Simulation summary

Calculations on Ge2N2O (Cmc2_1) (+1% biaxial strain in the (001) plane) with PBE (remark: doubtful) yield a harmonic average of the effective mass of holes over crystal directions of 1.637 m_e.